First-principles data

Compound, Case, Method, Remark, kH/kD for the reverse reaction at 125 °C, kH/kD for the reverse reaction at 400 °C
Si dangling bond with back-bonds to two Si and one Ge near the interface between the HfO₂/SiO₂ bilayer and Si₀.₅Ge₀.₅(001) pseudomorphic to Si, "0.5 Å into the Si0.5Ge0.5 from interface 1, the upper (001) face of Si0.5Ge0.5 against SiO2, total charge 0, reaction: Si-H → bare Si + H in a nearby bond", r2SCAN + harmonic transition-state theory, one path at one site in one model; the products have a lower arrangement; only H's modes are counted; no tunnelling; the same calculation in HSE06 missed its lab check, 2.0, 1.6
"near-interface Si dangling bond backed by three O, SiO₂ on Si₀.₇₅Ge₀.₂₅(001) strained to Si", "3.6 Å into the amorphous SiO2 from interface 2, total charge 0, reaction: Si-H + NH3 → Si-NH2 + H2", r2SCAN + harmonic transition-state theory, one path at one site in one model; the products have a lower arrangement; only H's modes are counted; no tunnelling; not checked against measurements, 1.8, 1.9